First-principles data

La2OsRhSi4 (Amm2)
functional: DFT-r2SCAN
cell volume per atom: 19.1 A^3/atom

C4H6Se4 (P2_1/c, #14)
functional: r²SCAN+D3(BJ)
remark: doubtful: the cell's symmetry or starting geometry may have kept it from a lower structure
bulk elastic modulus: 17 GPa

Cr5Ti3 (Cmmm, #65)
functional: DFT-PBEsol
N(E) within ~0.2 eV of EF: 1.538 states/eV per atom

Ba3C3N3Rh (P6_3/m, #176), at 8 GPa
functional: CHGNet 0.3.0 (machine-learned potential)
cell volume per atom: 17.7 A^3/atom